reduced-density amorphous InGaZnO$_{4}$ (ρ = 5.24 g cm⁻³), O atom (bonded to 2 In and 1 Zn at 1.94 to 2.19 Å), defect-free, melt-quenched sample 8 by DFT (r2SCAN) (remark: such values missed their lab check; a learned potential made the glass) -> quadrupole coupling C_Q of ¹⁷O 5.28 MHz, field-gradient asymmetry η 0.70